First-principles data

With DFT (r2SCAN), we obtain for N-site O at a full basal ⟨a⟩ screw dislocation in AlN (P6₃mc, No. 186) (Burgers vector 1/3⟨11-20⟩, line along ⟨11-20⟩, core structure: shuffle set, in the middle of a six-membered ring, one defect per 12.4 Å of line) (remark: this method missed its lab check in Si) a defect–dislocation interaction energy, attraction counted as positive, Fermi energy 0.28 eV above the valence band edge of 0.60 eV and a defect–dislocation interaction energy, attraction counted as positive, Fermi energy 4.6 eV above the valence band edge of 2.80 eV.
Calculations on Fe on Ga's site at the As core of the Frank partial of vacancy type in GaAs (F-43m) (Burgers vector 1/3⟨111⟩, line along ⟨110⟩, fault plane (111), lowest core structure found, one defect per 16.0 Å of line) with HSE06 on r2SCAN geometries (remark: the same calculation in r2SCAN missed its lab check in Si; includes the potential of a charged line, which depends on the cell) yield a binding energy to the dislocation in charge state -1 (positive = attractive) of 0.62 eV.
With HSE06 on r2SCAN geometries, we obtain for Si-site Co at a full 60° dislocation in Si (Fd3̄m, No. 227) (Burgers vector 1/2⟨110⟩, line along ⟨110⟩, glide plane (111), core structure: glide set, with a 5/7 ring and its core atoms paired along the line, one defect per 15.4 Å of line) (remark: the same calculation in r2SCAN missed its lab check) a binding energy to the dislocation (positive = attractive) for a mid-gap Fermi level, charge state 0 at the core and -1 in the bulk of 1.84 eV and a binding energy to the dislocation in charge state 0 (positive = attractive) of 1.91 eV.
With HSE06 on r2SCAN geometries, we obtain for Ga-site Co at an a+c mixed threading dislocation (TMD) in GaN (P6₃mc, No. 186) (Burgers vector b = 1/3⟨11-23⟩, ξ ∥ [0001], glide plane (11̄00), most stable core structure found, defect spacing of 10.4 Å along the dislocation line) (remark: the same calculation in r2SCAN missed its lab check in Si; may not be converged with the cell's size; the clean core glided as it trapped holes) a defect–dislocation interaction energy, attraction counted as positive, Fermi energy 1 eV above the valence band edge of 1.18 eV and a defect–dislocation interaction energy, attraction counted as positive, Fermi energy 2.79 eV above the valence band edge of 0.86 eV.
With DFT (r2SCAN), we obtain for interstitial Be at the In core of the 90° Shockley partial in InP (F-43m) (Burgers vector 1/6⟨112⟩, line along ⟨110⟩, glide plane (111), core structure: glide set, with the double-period reconstruction, one defect per 16.7 Å of line) (remark: this method missed its lab check in Si; the clean core has a lower form, which was corrected for; the core shifts or is rebuilt, so it depends on the defects' spacing; includes the potential of a charged line, which depends on the cell) a defect–dislocation interaction energy, attraction counted as positive, Fermi energy 0.54 eV above the valence band edge of 1.50 eV and a defect–dislocation interaction energy, attraction counted as positive, Fermi energy 1.03 eV above the valence band edge of 1.50 eV.
With dielectric-dependent r2SCAN hybrid on r2SCAN geometries, we obtain for P substituting for C at the Si-core basal-plane 90° Shockley partial in SiC (P6₃mc, No. 186) (4H polytype, Burgers vector 1/3⟨1-100⟩, line along ⟨11-20⟩, glide plane (0001), core structure: glide set, with the double-period reconstruction, one defect per 12.3 Å of line) (remark: the same calculation in r2SCAN missed its lab check in Si) a binding energy to the dislocation in charge state +1 (positive = attractive) of 1.69 eV.
Calculations on Au on Ge's site at the perfect screw dislocation in Ge (Fd-3m) (Burgers vector 1/2⟨110⟩, line along ⟨110⟩, core structure: glide set, reconstructed with a double period, one defect per 16.1 Å of line) with dielectric-dependent r2SCAN hybrid on r2SCAN geometries (remark: the same calculation in r2SCAN missed its lab check in Si; an electronic state is unsure) yield a binding energy to the dislocation in charge state -1 (positive = attractive) of 1.45 eV.
With DFT (r2SCAN), we obtain for B-site In at the 30° As-core Shockley partial in BAs (F4̄3m, No. 216) (Burgers vector 1/6⟨112⟩, line along ⟨110⟩, glide plane (111), core structure: glide set, with its core atoms paired along the line, one defect per 13.5 Å of line) (remark: this method missed its lab check in Si; the clean dislocation would itself be charged) a binding energy to the dislocation in charge state 0 (positive = attractive) of 1.28 eV.